Crystal	Space group	Case	Functional	Remark	Result
TiNb2Si6	C222, #21	-	optB86b-vdW	-	DOS near EF (about ±0.4 eV) 0.290 states/eV per atom
RhPd2Cu5	Fmmm, #69	-	DFT-LDA	-	DOS near EF (about ±0.4 eV) 0.903 states/eV per atom
Ta3B2	P4/mbm, #127	point defect Ti_Ta (12-fold site), on 1 of 18 sublattice sites	GGA-PBEsol	-	DOS near EF (about ±0.4 eV) 0.324 states/eV per atom
TlMnVBr6	P312, #149	neutral point defect Va_Br, 27-atom supercell	r2SCAN meta-GGA	-	DOS near EF (about ±0.4 eV) 0.235 states/eV per atom; spin polarization P close to the Fermi level 100 %; net μ_spin per cell 22 μB; maximum local spin moment 4.587 μB
TaMn4Ru	F-43m, #216	-	DFT-LDA	doubtful: the average over energy may be far from the value at the Fermi level itself, and can even change the other way	DOS near EF (about ±0.4 eV) 1.218 states/eV per atom
AuSn4Sb3	Pmn21	-	r2SCAN meta-GGA	-	DOS near EF (about ±0.4 eV) 0.155 states/eV per atom
In4Sn4Bi3Sb	P3m1	-	SOGGA11	-	DOS near EF (about ±0.4 eV) 0.461 states/eV per atom
Mg3Au2In	Pmc21	-	r2SCAN meta-GGA	-	DOS near EF (about ±0.4 eV) 0.278 states/eV per atom
CaTi2O4	Cmcm, #63	point defect Zn_Ti, on 1 of 12 sublattice sites	r2SCAN+SOC	-	DOS near EF (about ±0.4 eV) 0.372 states/eV per atom
NiPd5Fe2	I4/mmm, #139	-	GGA-PBEsol	-	DOS near EF (about ±0.4 eV) 0.985 states/eV per atom; spin polarization P close to the Fermi level -57.75 %; GH 85.98 GPa; Hill-averaged Young's modulus 225.9 GPa; maximum local spin moment 3.267 μB; ΔE_mix vs. Pm-3m Ni3Fe and Pm-3m Pd3Fe 26.06 meV/atom
Ta3Pd	Pm-3n, #223	-	r2SCAN-L	-	DOS near EF (about ±0.4 eV) 1.001 states/eV per atom
Sc5SeS4	R-3m, #166	point defect Cl_Se, on 1 of 4 sublattice sites	r2SCAN meta-GGA	-	DOS near EF (about ±0.4 eV) 0.533 states/eV per atom
SnGe	R3m	-	HISS	-	DOS near EF (about ±0.4 eV) 0.028 states/eV per atom
orthorhombic WP	-	-	r2SCAN+SOC	-	DOS near EF (about ±0.4 eV) 0.427 states/eV per atom
Nb3VIr4	I4/mmm, #139	-	GGA-PBEsol	-	DOS near EF (about ±0.4 eV) 0.910 states/eV per atom; ΔE_mix vs. P4/mmm NbIr and P4/mmm VIr 20.83 meV/atom
Mn2Zn5Ga	Pbam, #55	-	BEEF-vdW	-	DOS near EF (about ±0.4 eV) 0.457 states/eV per atom; spin polarization P close to the Fermi level -13.17 %; maximum local spin moment 2.720 μB
Co3CdN	Pm-3m, #221	point defect O_N, with 12.5% oxygen	optB88-vdW	-	DOS near EF (about ±0.4 eV) 1.020 states/eV per atom; spin polarization P close to the Fermi level -39.97 %; net μ_spin per cell 23.73 μB; maximum local spin moment 1.055 μB
HfCoPt2	P4/mmm, #123	-	GGA-PBEsol	-	DOS near EF (about ±0.4 eV) 0.607 states/eV per atom; spin polarization P close to the Fermi level -50.92 %; GH 130.2 GPa; Hill-averaged Young's modulus 331.6 GPa; elastic stiffness coefficient c11 366.5 GPa; elastic stiffness coefficient c12 181.7 GPa
Sn4S3Se2Te3	P3m1	neutral Sn vacancy (site 2 of 4), 36-atom cell	rVV10	-	DOS near EF (about ±0.4 eV) 0.319 states/eV per atom
ZrCo4Pd	F-43m	Pt substituting for Co, 1 in 16	r2SCAN meta-GGA	-	DOS near EF (about ±0.4 eV) 0.874 states/eV per atom; spin polarization P close to the Fermi level -60.16 %; net μ_spin per cell 23.56 μB; maximum local spin moment 1.835 μB
Ca6O5F	C2/m	S substituting for O (site 3 of 3), 1 in 15	r2SCAN+SOC	-	DOS near EF (about ±0.4 eV) 0.200 states/eV per atom
B2 PdCu	Pm-3m, #221	point defect Pt_Cu, with 3.12% platinum	r2SCAN+SOC	doubtful	DOS near EF (about ±0.4 eV) 0.979 states/eV per atom
Pd5AuAs	P4/mmm, #123	point defect Zn_Pd (11-fold site), on 1 of 20 sublattice sites	HISS	-	DOS near EF (about ±0.4 eV) 0.318 states/eV per atom
Rh5AuIn4	P4/mmm	neutral Rh-on-Au antisite, 40-atom cell	GGA-PBEsol	-	DOS near EF (about ±0.4 eV) 0.639 states/eV per atom
NbCoB2	Pnma, #62	point defect Rh_Co, on 1 of 8 sublattice sites	rVV10	-	DOS near EF (about ±0.4 eV) 0.542 states/eV per atom
Y2RhNi3Ga4	C222, #21	point defect Co_Ni (4-fold site), on 1 of 9 sublattice sites	DFT-LDA	-	DOS near EF (about ±0.4 eV) 0.617 states/eV per atom
Ge2Si5C5	P3m1, #156	point defect Sn_Si (site 3 of 5), on 1 of 20 sublattice sites	HISS	-	DOS near EF (about ±0.4 eV) 0.072 states/eV per atom
SnSb3	R-3m, #166	point defect Al_Sb, on 1 of 24 sublattice sites	GGA-PBEsol	-	DOS near EF (about ±0.4 eV) 0.439 states/eV per atom
CaMgCu2P2	P-3m1	neutral Ca interstitial, 24-atom cell	r2SCAN meta-GGA	-	DOS near EF (about ±0.4 eV) 0.235 states/eV per atom
TiMnPd6	P4/mmm, #123	-	GGA-PBEsol	-	DOS near EF (about ±0.4 eV) 0.741 states/eV per atom; spin polarization P close to the Fermi level 15.13 %; maximum local spin moment 3.844 μB
A15 Ti3Ir	Pm-3n, #223	point defect Ga_Ti, on 1 of 24 sublattice sites	r2SCAN+SOC	-	DOS near EF (about ±0.4 eV) 1.148 states/eV per atom
1T-TiSe2	-	point defect Ir_Ti, on 1 of 9 sublattice sites	optB88-vdW	-	DOS near EF (about ±0.4 eV) 0.274 states/eV per atom